formula & space group & system & method & remark & substitution energy [eV] \\
\hline
Cu6GeSe8Ti & #119 & point defect I(Se) (next to 3 Cu and 1 Ti), on 1 of 16 sublattice sites & DFT-r2SCAN & - & -0.03 \\
AlN6Sc4Y & #47 & point defect In(Sc) (site 1 of 2), on 1 of 8 sublattice sites & DFT (LDA) & doubtful: it includes the strain energy of another functional's geometry & 4.73 \\
Al2RuTi & #216 & point defect Zr(Ti), on 1 of 16 sublattice sites & PET-MAD-S 1.6 (machine-learned potential) & - & 0.28 \\
AsB5P2Sb2 & #160 & point defect Sn(Sb) (site 2 of 2), on 1 of 6 sublattice sites & LAK & doubtful: it includes the strain energy of another functional's geometry & 0.87 \\
tetragonal CuO2Sr & - & point defect Ir(Sr), on 1 of 8 sublattice sites & PET-OMat-S (machine-learned potential) & - & 7.07 \\
Ga5RuY & #123 & point defect Ag(Ru), on 1 of 4 sublattice sites & DFT (LDA) & doubtful: it includes the strain energy of another functional's geometry & 1.29 \\
CoCuPdPt & #99 & point defect Li(Cu), on 1 of 8 sublattice sites & DFT-r2SCAN & - & -0.68 \\
Lu3Au3Sb4 & I-43d & P substituting for Sb, 1 in 16 & r²SCAN+D4 & - & 0.23 \\
Mg4IrPtAl2 & P-6m2 & Zn substituting for Pt, 1 in 4 & PET-MAD-S 1.6 (machine-learned potential) & - & 2.55 \\
AuBiIn & #156 & point defect Ga(In) (site 1 of 3), on 1 of 12 sublattice sites & DFT-r2SCAN & - & 0.22 \\
Cd2GaLiSe4 & #82 & point defect Na(Li), on 1 of 4 sublattice sites & optB88-vdW & doubtful: it includes the strain energy of another functional's geometry & 0.66 \\
IrLa6Te2 & #157 & point defect P(Te), on 1 of 6 sublattice sites & DFT-PBEsol & - & 0.43 \\
RhSiTa & #62 & point defect Ti(Ta), on 1 of 8 sublattice sites & MACE-MPA-0 (machine-learned potential) & - & -0.50 \\
GaIr3La4 & #25 & point defect Fe(Ir) (site 2 of 3), on 1 of 12 sublattice sites & DFT-PBEsol & - & 1.78 \\
CuSe4Ta4Te4 & #119 & point defect Ru(Ta), on 1 of 8 sublattice sites & DFT-PBEsol & - & 0.46 \\
LuO6ScY2 & #187 & point defect Cl(O) (next to 3 Lu), on 1 of 18 sublattice sites & DFT-PBEsol & - & 5.67 \\
GaGe2Na5 & #11 & point defect Cd(Ga), on 1 of 4 sublattice sites & DFT-PBEsol & - & 0.66 \\
Cu3LiMnSe4 & #215 & point defect Fe(Mn), on 1 of 4 sublattice sites & DFT-r2SCAN & - & 0.58 \\
AlMn & #123 & point defect Hf(Mn), on 1 of 16 sublattice sites & DFT-HSE06 & doubtful: the cell isn't fully relaxed & -0.35 \\
layered hexagonal MgMoN2 & - & point defect Ge(Mg), on 1 of 8 sublattice sites & TM & - & 4.30 \\
AlHfInZr & #99 & point defect Ge(Al), on 1 of 8 sublattice sites & PET-OMat-S (machine-learned potential) & - & -0.24 \\
1T-TiS2 & P-3m1 & Re substituting for Ti, 1 in 9 & rVV10 & - & 3.47 \\
P2Pd5Sr2 & #123 & point defect Ba(Sr) (16-fold site), on 1 of 8 sublattice sites & PET-OMat-S (machine-learned potential) & - & -1.00 \\
Cu2InAlO4 & P2/m & N substituting for O (next to 1 Al, 1 Cu and 2 In), 1 in 16 & DFT-PBEsol & - & 3.84 \\
Ti3SnC & C2/m & V substituting for Ti (site 2 of 2), 1 in 18 & GAM & doubtful: it includes the strain energy of another functional's geometry & 0.58 \\
S3Sc4 & #65 & point defect Br(S) (site 1 of 2), on 1 of 12 sublattice sites & PET-OMAD-S (machine-learned potential) & - & 2.07 \\
AlGa7S3Se5 & #156 & point defect In(Ga) (site 4 of 7), on 1 of 21 sublattice sites & vdW-DF-C09 & doubtful: it includes the strain energy of another functional's geometry & 0.26 \\
C5NbZr5 & #12 & point defect Hf(Zr) (site 1 of 3), on 1 of 15 sublattice sites & DFT-PBEsol & doubtful: it relaxed to a cell whose proportions differ from the given one's by over 8% & -0.05 \\
RhSi3Y2 & #194 & point defect Lu(Y) (next to 12 Si), on 1 of 8 sublattice sites & DFT-r2SCAN & - & 0.33 \\
Cd5S4Te2Zn & #156 & point defect Br(Te) (site 2 of 2), on 1 of 8 sublattice sites & DFT-PBEsol & - & -0.20 \\
GeNZr3 & #63 & point defect Mo(Zr) (14-fold site), on 1 of 18 sublattice sites & DFT-PBEsol & - & 1.64 \\
Ba2BiO6Ta & #148 & point defect Na(Ba), on 1 of 6 sublattice sites & DFT-r2SCAN & - & 4.05 \\